Q: What does r2SCAN+D4 give for YSeCl7 (R3)?
A: The calculated E_gap is 2.33 eV.

Task: estimate the hybrid DFT (HSE06) result for AgNbI6 (P-31c).
Answer: calculated E_gap 1.00 eV

Q: What does hybrid DFT (HSE06) give for BaS2O7 (barium disulfate) (P2/c)?
A: The calculated E_gap is 7.21 eV.

Q: What does hybrid DFT (HSE06) give for CsRbTe2 (Pmc21)?
A: The calculated E_gap is 1.76 eV.

Q: What does hybrid DFT (HSE06) give for Hg2OCl (C2/c)?
A: The calculated E_gap is 2.79 eV.

Q: What does DFT (r2SCAN) give for MgBaLi (P4_122)?
A: The calculated E_gap is 0.00 eV.

Task: estimate the hybrid DFT (HSE06) result for Ag3CsS2 (P-3m1).
Answer: calculated E_gap 2.90 eV

Q: What does hybrid DFT (HSE06) give for AuBa2I5 (C2/m)?
A: The calculated E_gap is 4.07 eV.

Task: estimate the DFT (r2SCAN) result for MgAgF3 (R-3).
Answer: calculated E_gap 2.47 eV

Q: What does hybrid DFT (HSE06) give for LiCaAlF6 (lithium calcium aluminium fluoride) (P312)?
A: The calculated E_gap is 9.91 eV.
In the lab, LiCaAlF6 (P-31c) shows an optical gap of 10.7 eV (optical absorption edge).

Task: estimate the DFT (PBE) result for V2CP MAX phase (P63/mmc).
Answer: calculated E_gap 0.00 eV

Q: What does hybrid DFT (HSE06) give for Cs3SeF (Pm-3m)?
A: The calculated E_gap is 3.01 eV.